Simulation summary

DFT-r2SCAN run on TiSi₂ (titanium disilicide) (space group Fddd, #70), isolated 1.24 nm thick (010) slab, with a the shortest axis and c the longest, 18 atomic layers, both faces Si-terminated and cut 0.72 Å above the next Ti layer, with 4.9 H atoms/nm² adsorbed in an ordered layer on the top face, 300 K, current along [100], by projection on atomic spheres finished: fraction of the ballistic conductance carried by layer 12 from the top (Si) = 1.5 %, fraction of the ballistic conductance carried by layer 13 from the top (Si) = 1.4 %, fraction of the ballistic conductance carried by layer 14 from the top (Ti) = 13.0 %, fraction of the ballistic conductance carried by layer 15 from the top (Si) = 1.4 %, fraction of the ballistic conductance carried by layer 16 from the top (Si) = 1.6 %, fraction of the ballistic conductance carried by layer 17 from the top (Ti) = 16.9 %
DFT-r2SCAN run on amorphous gallium-zinc oxide (1:2 Ga:Zn), Zn atom (bonded to 5 O; 3.62 Å from the defect) at an O vacancy holding one H (charge -1; as H on metal; the missing O was bonded to 1 Ga and 3 Zn; nearest metals Ga at 1.7 Å, Zn at 1.9 Å, Zn at 2.1 Å, Zn at 2.3 Å and Ga at 3.5 Å) (remark: such values missed their lab check; a learned potential made the glass; metals trap two of the electrons, and in HSE06 such forms are almost never as stable as charge +1) finished: nuclear quadrupole coupling constant C_Q of ⁶⁷Zn = -12.0 MHz, electric field gradient asymmetry parameter = 0.25
RPBE//r2SCAN+rVV10 run on 4H-SiC(11-20) with 22.4 F per nm² adsorbed onto the initially bare surface, removal of one surface atom as SiF3(g), 1.07 nm² cell (remark: not checked against measurements; a rebuilt layer, which a real surface needn't reach; an upper bound) finished: energy of removal at the most favourable site found, using surface ligands where any are needed = 2.24 eV
rev-vdW-DF2 run on aminated monoclinic HfO₂(001) bearing 3.8 μ-NH₂ and 3.8 μ-OH per nm², band of the rock of CH3 bonded to Si (the highest in wavenumber of 3 such; 3 modes per cell) at the reacting site after the step N-H* + SiMe3(NMe2) → N-SiMe3* + HNMe2, 1.1 nm² cell (remark: such values missed their lab check in r2SCAN+rVV10; the product may have lower forms) finished: mean harmonic wavenumber weighted by IR intensity = 857 cm⁻¹